| formula | symmetry | theory | result |
|---|---|---|---|
| UCoAl | P-62m | r2SCAN | field gradient Vzz (Al) -0.83 ×10²¹ V/m²; field gradient's asymmetry (Al) 0.52; quadrupole coupling size (Al) 2.93 MHz; highest NQR line (Al) 0.840 MHz |
| neodymium rhodium silicide NdRh3Si2 | P6/mmm, no. 191 | r2SCAN | field gradient Vzz (Rh) 3.45 ×10²¹ V/m²; field gradient's asymmetry (Rh) 0.25; field gradient Vzz (Si) -3.58 ×10²¹ V/m²; field gradient's asymmetry (Si) 0.00 |